Simulation summary

According to rev-vdW-DF2//r²SCAN+rVV10, RuO4 adsorbed on a full inhibitor layer of pivalic acid (bound by tBuCOOH → C5H9O2* + ½ H2; 3.8 per nm²) on clean Ru(0001) (surface cell area 1.57 nm²) (remark: not checked against measurements; its electronic state is in doubt; the inhibitors move aside, over an unknown barrier) has a molecular adsorption energy (negative if bound) of -4.02 eV.